{"compound": "Pca2₁ Hf0.5Zr0.5O2 with La on 12.5% and Nb on 12.5% of the cation sites", "system": "stress-free, single Hf12Zr12La4Nb4O64 special quasirandom structure, collective polarization reversal through the Pbcm intermediate with oxygen crossing the cation planes", "method": "r2SCAN+rVV10", "mean anion displacement between the two polarization states, relative to the cations [angstrom]": 0.740, "path-averaged dynamical charge of the anion [e]": -2.01}
{"compound": "HfO2:Al (Pca2₁, 6.25% cation-site substitution, 1.56% of O sites vacant for charge balance)", "system": "(001) film with ε_xx = ε_yy = +1% in the film plane, one Hf30Al2O63 SQS supercell, all polar units switched together via the tetragonal phase", "method": "r2SCAN+rVV10", "remark": "the tetragonal structure is no minimum here, so the path may pass by others", "mean anion displacement between the two polarization states, relative to the cations [angstrom]": 0.449, "path-averaged dynamical charge of the anion [e]": -1.91}